hybrid DFT (HSE06) gives foordite (SnNb2O6) (uniaxial [100] strain of -3.6%, laterally clamped) a calculated direct band gap of 2.467 eV.
DFT-LDA predicts that Sb2S2Se (space group R-3m) (-2.25% biaxial strain in the (0001) plane) (remark: doubtful: it relaxed to a cell whose proportions differ from the given one's by over 8%) has an atomic volume of 23.4 Å³/atom.
DFT (r2SCAN) gives AlB3N4 (space group P-43m, cubic) a lattice parameter a of 3.823 Å, a density of 3.430 g/cm^3, a mean nearest-neighbour distance of 1.639 Å, a shortest B–X distance (X in the first shell) of 1.620 Å and a largest B–ligand distance in the first coordination shell of 1.620 Å.
SevenNet-l3i5 (machine-learned potential) gives Lu2AsO2 (space group I4/mmm, tetragonal) a polycrystalline shear modulus in the Voigt-Reuss-Hill approximation of 25.32 GPa, a polycrystalline Young's modulus (Hill) of 67.97 GPa, an elastic tensor component C11 of 149.7 GPa, an elastic tensor component C12 of 80.57 GPa, an elastic tensor component C13 of 20.50 GPa and an elastic tensor component C33 of 123.1 GPa.
DFT (PBEsol) gives Rh5Ni (space group P4/mmm, tetragonal) (-1% strain applied along the [001] axis) (remark: without LO-TO splitting) a highest optical phonon frequency at Γ of 264 1/cm.
rVV10 predicts that HfZrTiS6 (space group P3m1) (-0.75% uniaxial strain along [11-20]) has a calculated E_gap of 0.36 eV.
hybrid DFT (HSE06) predicts that SiSn (space group Cm) has a calculated E_gap of 0.00 eV.
hybrid DFT (HSE06) gives Ir3Si2Al (space group P4/mmm) (remark: without LO-TO splitting) a highest optical phonon frequency at Γ of 456 1/cm.